HSE06 ΔSCF on r2SCAN+rVV10 geometries predicts that a C atom (in a molecule with no bond to the surface; bonded to O and 2 C; one of 2 alike) of intact adsorbed acetylacetone (enol) on silanol-terminated SiO$_2$ (α-cristobalite, (101) face) with 4.9 single ≡Si–OH sites per nm² (coverage 0.61 per nm²) (remark: not checked against measurements) has a core-level C 1s binding-energy shift (relative to C bonded to O and 2 C in gaseous Hacac, C-O 1.25 Å, C-C 1.43 to 1.50 Å) of 0.36 eV. r2SCAN ΔSCF on r2SCAN+rVV10 geometries predicts that a C atom (bonded to 3 H and C) of intact adsorbed EtCOOH on clean m-HfO$_2$($\bar{1}$11) (coverage 0.76 per nm²) (remark: not checked against measurements; at best metastable, as a reacted form is lower; a bond of the surface opens) has a core-level C 1s binding-energy shift (relative to C bonded to 3 H and C in gaseous EtCOOH) of -1.10 eV, an initial-state part of the C 1s shift (relative to C bonded to 3 H and C in gaseous EtCOOH) of 0.02 eV and a final-state (screening) part of the C 1s shift (relative to C bonded to 3 H and C in gaseous EtCOOH) of -1.12 eV.